{"formula": "B20 CoSi", "sg": "P213", "case": "(001) surface, 6.7 Å film", "xc": "LDA", "remark": "doubtful: it includes the strain energy of another functional's geometry", "surface energy [J/m²]": 2.36}
{"formula": "IrCu2Al3", "sg": "Cmmm", "case": "neutral Cu-on-Al antisite (8-fold site), 24-atom cell, from the pure elements", "xc": "LDA", "remark": "doubtful: it includes the strain energy of another functional's geometry", "formation energy [eV]": 0.78}
{"formula": "rutile-type CaBr₂", "sg": "#136", "case": "neutral Cu interstitial (Cuᵢ), 24-atom cell", "xc": "PBEsol", "net spin moment of the cell [μB]": 1, "largest spin moment on one atom [μB]": 0.183}
{"formula": "ordered Cs₀.₅K₀.₅Br", "sg": "#166", "case": "(112̄0)-oriented surface, 7.5 Å film", "xc": "HSE06", "calculated smallest direct gap [eV]": 4.532}
{"formula": "ordered In₀.₅Sc₀.₂₅Al₀.₂₅N", "sg": "#10", "xc": "PBE", "density [g/cm³]": 6.421, "mean distance to the nearest neighbour [Å]": 2.206, "lattice constant a [Å]": 5.528, "lattice constant b [Å]": 3.204, "lattice constant c [Å]": 5.536, "β of the conventional cell [°]": 109.4}
{"formula": "cubic RbCdCl3", "sg": "Pm-3m", "xc": "HSE06@PBE", "calculated band gap [eV]": 2.98}
{"formula": "bcc In", "case": "(110)-oriented surface, 10.7 Å film", "observed": "In (I4/mmm): mean surface energy 0.63 J/m² (generally measured just below the melting point)", "xc": "PBE", "surface energy [J/m²]": 0.29}
{"formula": "La2B3C", "sg": "Amm2", "xc": "PBEsol", "remark": "doubtful: the cell and its end members may not have kept one structure", "energy of mixing from LaC2 and LaB2 in the I4/mmm structure [meV/atom]": -18.72}
{"formula": "MgGeTe3", "sg": "Pm", "xc": "PBE", "remark": "doubtful: it includes the strain energy of another functional's geometry", "formation energy [eV per atom]": -0.26}
{"formula": "YScTa2O8", "sg": "P2", "case": "neutral Y-on-Ta antisite (site 2 of 2), 24-atom cell", "xc": "r²SCAN", "net spin moment of the cell [μB]": 2, "largest spin moment on one atom [μB]": 0.422}
{"formula": "AuPt", "sg": "#187", "case": "(112̄0)-oriented surface, 12.5 Å film", "xc": "WC", "remark": "doubtful: it includes the strain energy of another functional's geometry", "surface energy [J/m²]": 1.59}
{"formula": "ordered Zr₀.₅Ti₀.₅O₂", "sg": "#12", "case": "(100)-oriented surface, 6.1 Å film", "xc": "PBEsol", "mean distance to the nearest neighbour [Å]": 1.895, "distance between the film's outermost nuclei [Å]": 4.369, "shortest distance between two atoms [Å]": 1.775}
{"formula": "ordered Cd₀.₇₅Zn₀.₂₅S", "sg": "#156", "case": "neutral Cd-on-Zn antisite defect (Cd_Zn), 32-atom cell, from the pure elements", "xc": "MACE-MPA-0+D3(BJ) (machine-learned potential)", "formation energy [eV]": 0.16}
{"formula": "GeSiCSn", "sg": "#156", "xc": "PBE", "density of states within about 0.4 eV of the Fermi level [states/eV per atom]": 0.160}
{"formula": "Bi₂Te₃", "case": "Bi-site Si (Si_Bi) in a sheet, 12.5% Si", "xc": "PBEsol", "work function [eV]": 4.99}
{"formula": "Hf₅Si₃N", "sg": "#193", "case": "Hf-site vanadium (8-fold site), 1 in 20", "xc": "PBE", "lattice constant a [Å]": 7.798, "lattice constant c [Å]": 5.501, "mean distance from the doped site to its 8 nearest neighbours [Å]": 2.653, "change in volume per atom [%]": -1.503}
{"formula": "CoAsP", "sg": "P21", "xc": "PBE", "shortest distance between two atoms [Å]": 2.238}
{"formula": "PtSeTe", "case": "2D sheet", "xc": "GLLB-SC", "hole mass (harmonic mean over directions) [m_e]": 0.681}
{"formula": "wurtzite AlP", "case": "(112̄0)-oriented surface, 13.5 Å film", "xc": "LDA", "remark": "doubtful: it includes the strain energy of another functional's geometry", "surface energy [J/m²]": 1.00}
{"formula": "SrCaTi2O6", "sg": "I-42m", "case": "neutral Ti-on-Ca antisite, 40-atom cell", "xc": "AM05", "remark": "doubtful: the moment doesn't fit the electron count, so bands are partly filled on this k-mesh", "net spin moment of the cell [μB]": 0.687, "largest spin moment on one atom [μB]": 0.558}
{"formula": "FeNaF₃", "sg": "#63", "case": "neutral Li interstitial (Liᵢ), 30-atom cell", "xc": "r2SCAN+rVV10", "remark": "doubtful: the cell isn't fully relaxed", "net spin moment of the cell [μB]": 23, "largest spin moment on one atom [μB]": 3.371}
{"formula": "ordered Al₁.₅In₀.₅O₃", "sg": "#146", "xc": "LDA", "density [g/cm³]": 5.234, "mean distance to the nearest neighbour [Å]": 1.885, "lattice constant a [Å]": 4.927, "lattice constant c [Å]": 13.21, "mean distance from In to its 6 nearest neighbours [Å]": 2.157, "mean distance from Al to its 6 nearest neighbours [Å]": 1.920}
{"formula": "OsFe2NiB4", "sg": "Pm", "xc": "PBEsol", "density of states within about 0.4 eV of the Fermi level [states/eV per atom]": 0.596, "spin polarisation near the Fermi level [%]": -39.20, "largest spin moment on one atom [μB]": 1.395}
{"formula": "InSbTe3", "case": "As substituting for Te (next to 3 In and 3 Sb) in a sheet, 1 in 12", "xc": "r²SCAN", "work function [eV]": 5.18}